Computed values

formula, symmetry, system, method, result, experiment
sulvanite-type copper tantalum sulfide, P4̄3m, "temperature: 300, bands: hse06, carriers: electrons, doping: 19", r²SCAN's bands fitted to HSE06's (with spin-orbit coupling), SOC-included HSE06 gap of the input bands 2.93 eV, -
fergusonite yttrium niobate, C2/c, -, r²SCAN, largest principal effective mass of holes 7.11 m₀; separation ΔE between the top valence band and the next lower band at the hole band edge 0.32 eV; smallest splitting between the lowest and next conduction bands near the conduction band minimum 0.00 eV; minimum VB1–VB2 splitting over states near the VBM 0.10 eV; complexity factor Nv*K* for electrons 2.7, -
wulfenite (lead(II) molybdate), I4₁/a, -, HSE, computed bandgap 3.74 eV, -
Sr3Ga2N4, C2/c, -, r²SCAN, mean atomic volume 15.7 Å³/atom, -
PbCl₂ (lead dichloride), Fm3̄m, -, r²SCAN+rVV10, formation energy from the elements -1.43 eV atom⁻¹, "PbCl2 (C23, Pnma): formation enthalpy = -359.1 kJ/mol (298 K)"
(BrCl)2(BrF3), P1, -, r²SCAN+rVV10, computed bandgap 2.08 eV, -
Zn4Sb2S7, Imm2, -, r²SCAN+rVV10, mean atomic volume 22.8 Å³/atom, -
F₄H₂K₂Si, Imm2, -, "r²SCAN, static, by perturbation theory", static Kurtz–Perry effective NLO coefficient dKP 0.69 pm/V; maximum co-polarised NLO coefficient d in the static limit 0.97 pm/V, -